FePd6Cu5 (space group Cmmm) was studied in r2SCAN, where its energy of formation equals -0.15 eV/atom. Ti₂CrSi₆ (space group #21) was studied in r2SCAN, where its elastic constant (C11) equals 356 GPa, its elastic constant (C12) equals 69.2 GPa, its elastic constant (C13) equals 57.8 GPa, its elastic constant (C22) equals 332 GPa, its elastic constant (C23) equals 61.7 GPa and its elastic constant (C33) equals 444 GPa. Within r2SCAN, Pd₂CuZn (space group #225) is found to have a mean Bader charge (Pd) of -0.36 e, a mean Bader charge (Cu) of 0.21 e and a mean Bader charge (Zn) of 0.51 e. Y₂VRu₅Si₂ (space group #127) was studied in r2SCAN, where its interband ε2 (0.5 eV) equals 21, its interband ε2 (0.75 eV) equals 13, its interband ε2 (1 eV) equals 18, its interband ε2 (1.25 eV) equals 31, its interband ε2 (1.5 eV) equals 30 and its interband ε2 (2 eV) equals 27. Within r²SCAN+rVV10, Tl2IBr (space group P4/mmm) is found to have a nearest neighbours (Tl–Br) of 3.40 Å and a nearest neighbours (Tl–I) of 3.40 Å. SrHTe (space group R3m) was studied in r²SCAN+rVV10, where its energy above hull equals 51 meV/atom, its cohesive energy equals 3.57 eV/atom, its density equals 4.72 g/cm³ and its formation energy with spin-orbit coupling equals -1.304 eV/atom. Within r2SCAN, Ag₂HfF₈ (space group #164) is found to have a mean electron mass of 1.10 m_e. Within r²SCAN+rVV10, AuSO4 (space group Pbca) is found to have a mean electron mass of 20.00 m_e.